Computed values

Calculations on a free-standing 2D crystal of NbWReS6 (niobium tungsten rhenium sulfide) (+0.5% in-plane uniaxial strain perpendicular to the shortest lattice vector) with PBE yield a lateral strain ε_lat (in-plane) of -0.120 %.
With rev-vdW-DF2, we obtain for a sheet of SnGeS2 (-1.5% uniaxial strain in its plane, at right angles to a shortest lattice vector) a lateral strain ε_lat (in-plane) of 0.673 %.
With PBEsol, we obtain for a free-standing 2D crystal of Al2GaIn3Se4Te2 (uniaxial strain of +3% parallel to the shortest primitive vector) a lateral strain ε_lat (in-plane) of -0.785 %.
With PBE, we obtain for a sheet of HfTaSe4 (-1% uniaxial strain in its plane, at right angles to a shortest lattice vector) a lateral strain ε_lat (in-plane) of 0.197 %.
Calculations on a free-standing 2D crystal of HfS3SeSn (uniaxial strain of +2% parallel to the shortest primitive vector) with PBEsol yield a lateral strain ε_lat (in-plane) of -0.699 %.
With PBE, we obtain for a free-standing 2D crystal of WTiMoS6 (tungsten titanium molybdenum sulfide) (+1% in-plane uniaxial strain perpendicular to the shortest lattice vector) a lateral strain ε_lat (in-plane) of -0.226 %.
With PBEsol, we obtain for a free-standing 2D crystal of ordered Sn0.5Ge0.5O2 (uniaxial strain of +1.6% parallel to the shortest primitive vector) a lateral strain ε_lat (in-plane) of -0.429 %.
Calculations on a free-standing 2D crystal of In2GaSe3 (indium gallium selenide) (uniaxial strain of +1% parallel to the shortest primitive vector) with PBEsol yield a lateral strain ε_lat (in-plane) of -0.286 %.
Calculations on a free-standing 2D crystal of ZrSnSe4 (zirconium tin selenide) (-1.2% in-plane uniaxial strain perpendicular to the shortest lattice vector) with PBE yield a lateral strain ε_lat (in-plane) of 0.493 %.
Calculations on a sheet of HfNbSeSTe2 (+2.4% uniaxial strain in its plane, at right angles to a shortest lattice vector) with PBEsol yield a lateral strain ε_lat (in-plane) of -0.707 %.
Calculations on a sheet of MoVS4 (+2% uniaxial strain in its plane, at right angles to a shortest lattice vector) with PBEsol yield a lateral strain ε_lat (in-plane) of -0.437 %.
Calculations on a free-standing 2D crystal of CoNiO4 (cobalt nickel oxide) (uniaxial strain of -2% parallel to the shortest primitive vector) with PBEsol yield a lateral strain ε_lat (in-plane) of 0.563 %.
With PBE, we obtain for a free-standing 2D crystal of ordered W0.5Mo0.5O3 (+1% in-plane uniaxial strain perpendicular to the shortest lattice vector) a lateral strain ε_lat (in-plane) of -0.195 %.
Calculations on a free-standing 2D crystal of ordered MoS0.5Se1.5 (uniaxial strain of -1.5% parallel to the shortest primitive vector) with PBEsol yield a lateral strain ε_lat (in-plane) of 0.317 %.
With PBEsol, we obtain for a free-standing 2D crystal of ordered WSe1.5Te0.5 (-3% in-plane uniaxial strain perpendicular to the shortest lattice vector) a lateral strain ε_lat (in-plane) of 0.569 %.
Calculations on a free-standing 2D crystal of Ge3O9Sb2 (+1% in-plane uniaxial strain perpendicular to the shortest lattice vector) with r2SCAN yield a lateral strain ε_lat (in-plane) of 0.191 %.
Calculations on a free-standing 2D crystal of NbW3S8 (niobium tungsten sulfide) (uniaxial strain of -2.4% parallel to the shortest primitive vector) with PBEsol yield a lateral strain ε_lat (in-plane) of 0.507 %.
Calculations on a free-standing 2D crystal of ordered Hf0.5Zr0.5Se2 (uniaxial strain of +1% parallel to the shortest primitive vector) with LDA yield a lateral strain ε_lat (in-plane) of -0.199 %.
Calculations on a free-standing 2D crystal of GeSeSnTe (uniaxial strain of +3% parallel to the shortest primitive vector) with rev-vdW-DF2 yield a lateral strain ε_lat (in-plane) of -2.547 %.
Calculations on a free-standing 2D crystal of ordered MoSe0.5S1.5 (uniaxial strain of +2.4% parallel to the shortest primitive vector) with PBEsol yield a lateral strain ε_lat (in-plane) of -0.569 %.
Calculations on a free-standing 2D crystal of VSnS4 (vanadium tin sulfide) (+1% in-plane uniaxial strain perpendicular to the shortest lattice vector) with PBEsol yield a lateral strain ε_lat (in-plane) of -0.299 %.
Calculations on a free-standing 2D crystal of GeSe (uniaxial strain of +0.75% parallel to the shortest primitive vector) with PBEsol yield a lateral strain ε_lat (in-plane) of -0.556 %.
With PBE, we obtain for a sheet of PTeAsSe2 (+3% uniaxial strain in its plane, at right angles to a shortest lattice vector) a lateral strain ε_lat (in-plane) of -0.368 %.